Calculated properties

Silicon at the phosphorus position (SiP) (site 1 of 2) in Ba3In2P4 (C2/c, No. 15) (1 in 16) was studied in HSE06, where its substitution energy equals 2.16 eV.
Cl substituting for O (site 2 of 3) in CsTaP2O8 (C2/m) (1 in 24) was studied in SevenNet-l3i5 (machine-learned potential), where its substitution energy equals 2.47 eV.
Bismuth at the selenium position (BiSe) (next to 3 Hf) in HfZrSe2Te2 (P-3m1, No. 164) (1 in 16) was studied in PET-MAD-S 1.6 (machine-learned potential) (remark: doubtful: it includes the strain energy of another functional's geometry), where its substitution energy equals 2.97 eV.
Se substituting for C in Mg2C (Fm-3m) (1 in 16) was studied in r²SCAN, where its substitution energy equals 0.03 eV.
Within HSE06, yttrium at the lanthanum position (YLa) in La2NiAl4Ge2 (I4/mmm, No. 139) (1 in 8) is found to have a substitution energy of 0.01 eV.
Within r²SCAN, nitrogen at the oxygen position (NO) (site 2 of 4) in Sc2ZnO4 (R3m, No. 160) (1 in 16) is found to have a substitution energy of 5.73 eV.
Mo substituting for Ti (14-fold site) in Ti10Sn7 (P-31m) (1 in 20) was studied in SG4, where its substitution energy equals 0.73 eV.
Within r²SCAN, ruthenium at the indium position (RuIn) in hexagonal InGaO3 (1 in 6) (remark: doubtful: the cell isn't fully relaxed) is found to have a substitution energy of 2.71 eV.
Within PBEsol, nitrogen at the carbon position (NC) (3-fold site) in Y2Cr2C3 (C2/m, No. 12) (1 in 12) is found to have a substitution energy of -1.70 eV.
Within LDA, sodium at the aluminum position (NaAl) in Ta3Al2C (P4132, No. 213) (1 in 8) (remark: doubtful: it includes the strain energy of another functional's geometry) is found to have a substitution energy of 3.12 eV.
Within HSE06, molybdenum at the indium position (MoIn) in hexagonal YInO3 (P63cm, No. 185) (1 in 6) is found to have a substitution energy of 1.28 eV.
Within r2SCAN+rVV10, magnesium at the molybdenum position (MgMo) in WC-type MoC (1 in 18) is found to have a substitution energy of 3.64 eV.
Within r2SCAN+rVV10, iron at the nickel position (FeNi) in Zr3CoNiSi3 (Amm2, No. 38) (1 in 6) is found to have a substitution energy of 0.97 eV.
Bismuth at the copper position (BiCu) in wurtz-stannite Cu2HgSiSe4 (1 in 8) was studied in OFR2 (remark: doubtful: it includes the strain energy of another functional's geometry), where its substitution energy equals 1.93 eV.
Cadmium at the silicon position (CdSi) in thortveitite-type Y2Si2O7 (1 in 6) was studied in PBEsol, where its substitution energy equals 10.80 eV.
Within PET-OMAD-S (machine-learned potential), niobium at the scandium position (NbSc) in Sc2Zn3In3 (Pmmm, No. 47) (1 in 8) is found to have a substitution energy of 0.91 eV.
Within PBEsol, selenium at the tellurium position (SeTe) in Na3TeH (P63/mmc, No. 194) (1 in 6) is found to have a substitution energy of -0.15 eV.
Within SCAN+rVV10, germanium at the bismuth position (GeBi) (site 1 of 2) in BiAs2S4 (P1, No. 1) (1 in 4) (remark: doubtful: it includes the strain energy of another functional's geometry) is found to have a substitution energy of 0.43 eV.
Nb substituting for Sc in Sc3Ir2CoSn3 (P-62m) (1 in 9) was studied in PBEsol, where its substitution energy equals 1.02 eV.
Within r²SCAN, tungsten at the zirconium position (WZr) (next to 6 C) in Zr8In2C3N3 (P-3m1, No. 164) (1 in 24) is found to have a substitution energy of 2.18 eV.
Within r²SCAN, Mn substituting for Pt in PtCu3 (Pm-3m) (1 in 8) is found to have a substitution energy of 0.37 eV.
Within HSE06+D3(BJ), yttrium at the titanium position (YTi) in TiGeSe6 (P-1, No. 2) (1 in 4) is found to have a substitution energy of -0.05 eV.
Antimony at the phosphorus position (SbP) (9-fold site) in MgCo6P4 (P-6m2, No. 187) (1 in 12) was studied in r²SCAN, where its substitution energy equals 3.28 eV.
Within SOGGA, bismuth at the niobium position (BiNb) in ferroelectric LiNbO3 (R3c, No. 161) (1 in 8) (remark: doubtful: it includes the strain energy of another functional's geometry) is found to have a substitution energy of 6.84 eV.
Within MACE-MPA-0 (machine-learned potential), zinc at the gold position (Zn(Au)) in V2MoAu (P4/mmm, No. 123) (1 in 8) is found to have a substitution energy of 0.03 eV.
Within r²SCAN, tellurium at the arsenic position (TeAs) in Sc4PAsSb2 (P2/m, No. 10) (1 in 4) is found to have a substitution energy of 0.37 eV.
Within MACE-MPA-0 (machine-learned potential), hafnium at the calcium position (HfCa) (15-fold site) in Ca3Cu8Ga3 (P-1, No. 2) (1 in 6) is found to have a substitution energy of 0.03 eV.
S substituting for Se in Be2SeTe (I-42d) (1 in 16) was studied in r²SCAN, where its substitution energy equals -0.39 eV.
Within r2SCAN+D3(BJ)-ATM, aluminum at the tin position (AlSn) in AuSn2 (C2/c, No. 15) (1 in 16) is found to have a substitution energy of 0.12 eV.
Within PET-OMat-S (machine-learned potential), scandium at the strontium position (ScSr) in SrCa3Mg (Pm-3m, No. 221) (1 in 6) is found to have a substitution energy of 0.43 eV.
S substituting for P in Rb2K2HgP2 (R-3m) (1 in 8) was studied in SevenNet-0+D3(BJ) (machine-learned potential), where its substitution energy equals -1.84 eV.
Magnesium at the aluminum position (MgAl) (next to 4 P) in Ga3Al2P4Sb (Cm, No. 8) (1 in 6) was studied in PBEsol, where its substitution energy equals 0.46 eV.